Simulation summary

With rev-vdW-DF2, we obtain for the band of the umbrella of GeH3 bonded to Si (one mode per cell) at the reacting site before the step GeH3* → GeH* + H2(g) (at two bonded surface atoms (Si-GeH3 and Si-H)) on otherwise H-passivated (110) surface of Si (1.3 nm² cell) (remark: not checked against measurements) an infrared intensity (per cell, field normal to the surface) of 76 km/mol.
Calculations on the band of the symmetric N-C stretch of CH3 bonded to N (mixed with the rock of CH3 bonded to N; one mode per cell) at the reacting site after the step O-H* + SiMe3(NMe2) → O-SiMe2(NMe2)* + CH4 on amorphous SiO2 with 4.1 OH per nm² (1.5 nm² cell) with GGA-PBEsol (remark: not checked against measurements; one small patch, and a learned potential made the glass; the product may have lower forms; rough, from few k-points) yield an infrared intensity (per cell, summed over both in-plane directions) of 340 km/mol.